Calculated properties

Compound, Space group, System, Method, Remark, Result
β-Si₃N₄(0001) surface with 6.0 F atoms and 6.0 NH groups per nm², -, "etch step (*N)2SiF2 + H(g) → (*N)SiF2• + *NH (H• breaking the Si-N back bond, from the N side; once the site has reacted with 1 HF; the site also has a dative bond to *NH2), 1.50 nm² supercell", HSE06-D3(BJ)//r²SCAN+rVV10, not checked against measurements; its electronic state is in doubt, reaction energy ΔEr (product relative to isolated reactants) 0.92 eV
gaseous SnH2(AsH3), -, name: (arsine)dihydridotin, binary-encounter-Bethe (BEB) theory on G0W0 levels//ωB97X-D3(BJ), not checked against measurements, "rate coefficient for ionization by electron impact (Maxwell–Boltzmann distribution, k_BT_e = 2 eV) 1e-15 m³/s; rate coefficient for ionization by electron impact (Maxwell–Boltzmann distribution, k_BT_e = 3 eV) 5.9e-15 m³/s; rate coefficient for ionization by electron impact (Maxwell–Boltzmann distribution, k_BT_e = 5 eV) 2.8e-14 m³/s; rate coefficient for ionization by electron impact (Maxwell–Boltzmann distribution, k_BT_e = 10 eV) 1.1e-13 m³/s"
WC, P6̄m2, "WC-type, uniaxial tension along [0001], other stress components relaxed", r²SCAN, past the first instability in r2SCAN, volumetric strain at a tensile strain of 15% 10.2 %; volumetric strain at a tensile strain of 17.5% 12.0 %; volumetric strain at a tensile strain of 20% 13.7 %; volumetric strain at a tensile strain of 22.5% 15.1 %; volumetric strain at a tensile strain of 25% 16.4 %; volumetric strain at a tensile strain of 27.5% 17.7 %
"Ru(NH₂)F₄ + NH₃ → Ru(NH₂)₂F₃ + HF TS (protolysis, gas phase)", -, on the doublet potential energy surface, ωB97X-D3(BJ), -, forming H–F bond length 1.14 angstrom; H–F Mayer bond order (forming bond) 0.51